Simulation summary

r2SCAN + spin-orbit coupling run on CrNi14Sb in P4/mmm finished: orbital moments (spins along c, Cr) = 0.004 μB, orbital moments (spins along a, Cr) = 0.009 μB
r2SCAN + spin-orbit coupling run on Y3Fe2Ni7 in R-3m finished: orbital moments (spins along a, Fe) = 0.054 μB
r2SCAN + spin-orbit coupling run on Rh2MnAl in P4/mmm finished: orbital moments (spins along [1 −1 0], Mn) = 0.017 μB, orbital moments (spins along c, Mn) = 0.016 μB
r2SCAN + spin-orbit coupling run on FeRh5Ga4 in P4/mmm finished: orbital moments (spins along c, Fe) = 0.051 μB, orbital moments (spins along a, Fe) = 0.052 μB